Simulation summary

When an O atom (bonded to 2 In, 1 Ga and 1 Zn; 3.11 Å from the defect) at an O vacancy holding two H (charge 0; as two H on metals; the missing O was bonded to 2 In, 1 Ga and 1 Zn; nearest metals Ga at 2.1 Å, In at 2.2 Å, Zn at 2.3 Å, In at 2.5 Å and Zn at 3.2 Å) in amorphous InGaZnO4 (a-InGaZnO4) is calculated with r²SCAN (remark: such values missed their lab check; a learned potential made the glass; the sign means little, as η is near 1), the quadrupole coupling C_Q of ¹⁷O is 2.21 MHz and the field-gradient asymmetry η is 0.92.

When an O atom (bonded to 4 In at 2.18 to 2.26 Å) in amorphous indium-zinc oxide (5:1 In:Zn) (defect-free, quenched sample 1) is calculated with LAK on r2SCAN geometries (remark: such values missed their lab check; a learned potential made the glass), the quadrupole coupling C_Q of ¹⁷O is 1.42 MHz.